We ran r2SCAN meta-GGA on the (001) surface of SrRuGe in P4/nmm and found that its surface energy γ is 0.3 J m⁻².
We ran r2SCAN+rVV10 on CoZr6Cl15 in Im-3m and found that its calculated density is 3.59 g/cm³, its energy relative to the most stable decomposition products is -65 meV per atom and its crystal binding energy relative to isolated atoms is 4.81 eV atom⁻¹.
We ran r2SCAN+rVV10 on AgCuAl₂S₄ in No. 121 and found that its formation energy from the elements is -0.9 eV atom⁻¹.
We ran r2SCAN+rVV10 on HfSi₆Te₈(0001) in No. 148 and found that its surface energy γ is 0.1 J m⁻².
When the (211) surface of Ni2B in I4/mcm is calculated with r2SCAN meta-GGA (remark: on (211), with the saddle 0.81 eV below the gas), the kinetic barrier to dissociative adsorption of H₂S gas with the r2SCAN meta-GGA is 0.00 eV.
When N_O in Te₂O₅ in No. 4 is calculated with r2SCAN, against HSE06's band edges, the defect donor level below the conduction band edge is 1.49 eV, the energy of the defect's acceptor level (E_VBM = 0) is 2.75 eV, the min(ET − EV, EC − ET) for the deepest defect level is 1.49 eV, the defect PL peak position is 1.84 eV and the classical energy barrier to non-radiative capture at the defect is 0.93 eV.
We ran r2SCAN meta-GGA on Y3CoAl3 in C2/m and found that its maximum magnetic moment on an individual atom is 1.22 μ_B, its saturation magnetization is 0.00 T, its abs((N_↑ − N_↓)/(N_↑ + N_↓)) at EF is 0.00 % and its energetic preference for ferromagnetism over the lowest-lying alternative ordering is -13 meV per magnetic atom.
When a neutral Ca vacancy in Ca2Al2O5 in Ima2 is calculated with r2SCAN meta-GGA (remark: unsure), the total magnetic moment change ΔM upon vacancy formation is 0.00 μ_B.